Calculated properties

| Crystal | Space group | Case | Functional | Remark | Result |
|---|---|---|---|---|---|
| amorphous Al2O3 with 7.2 OH per nm² | - | reaction [C4H12NSi]* + Mo(PhEt)2 → [C4H12NSi]Mo(PhEt)* + PhEt (Mo(PhEt)2 = bis(ethylbenzene)molybdenum) at a full inhibitor layer of bis(dimethylamino)dimethylsilane (bound by SiMe2(NMe2)2 + H* → SiC4H12N* + C2H7N; 1.8 per nm²), 1.11 nm² cell | r²SCAN+rVV10 | not checked against measurements; from a constrained structure, not a true saddle; one patch of a glass that a learned potential made; the slab has a lower form | ΔE‡ relative to the separated reactants 1.31 eV |
| alpha-quartz SiO2 | P3221 | Ge on Si's site next to interstitial O, charge +1, spin 1/2, about C1 symmetry, nucleus: O with 2 Si at 1.59 to 1.63 Å, 3.17 Å from the atom with the most spin | r²SCAN on HSE06 geometries | - | CQ(¹⁷O) -4.62 MHz; Voronoi spin population of the atom 0.030 electrons |
| H2O2 adsorbate on 4H-SiC(0001) with a complete Si–H termination layer | - | intact molecule, surface coverage 1.02 nm^-2 | RPBE-D3//r²SCAN+rVV10 | not checked against measurements; at best metastable, as a reacted form is lower in r2SCAN+rVV10 | energy of adsorption, negative when adsorption is favorable -0.15 eV |
| amorphous indium gallium zinc oxide with an atomic ratio of In:Ga:Zn = 1:3:6 | - | O atom (of a hydroxyl; neighbours Ga at 2.01 Å (which has 4 O), Zn at 2.07 Å (4 O), In at 2.27 Å (5 O); H at 1.013 Å; 1.01 Å from the defect) at interstitial H (charge +1; as a hydroxyl; nearest metals Ga at 2.4 Å, In at 2.6 Å, In at 2.6 Å, Zn at 2.7 Å and Zn at 2.9 Å) | LAK ΔSCF on r²SCAN geometries | a learned potential made the glass; without the cell's charged background, about 0.2 eV higher per unit of positive charge | O 1s binding energy relative to the average for oxygen in the defect-free film 1.63 eV |